{"formula": "MnCrSe4", "sg": "C2/m", "xc": "r2SCAN+rVV10", "volume per atom [Å3/atom]": 20.6}